V_O with 2 added F near the a-SiO2/a-InGaZnO4 interface, at a depth of 0.8 Å in amorphous InGaZnO4 from interface 1
functional: HSE
remark: one site in one model; a lower structure may be missing; includes a wider rearrangement of the stack; not checked against measurements
binding energy (positive if bound) relative to 2 separate atoms of interstitial F 3.8 Å into the amorphous SiO2 (Fermi level at the VBM of amorphous InGaZnO4): 6.01 eV